Q: What does r2SCAN+rVV10 give for Br adsorbed on clean Mo(211), coverage 12.4 nm⁻² (simulation cell with a 0.97 nm² cross-section parallel to the surface) (remark: a rebuilt layer, which a real surface needn't reach; from a provisional projection; r2SCAN+rVV10's magnetism here may be an artefact)?
A: The mean Br-Mo ICOHP (added Br bonded to 2 Mo) is -2.52 eV and the mean Br-Mo bond order ICOBI (added Br bonded to 2 Mo) is 0.42.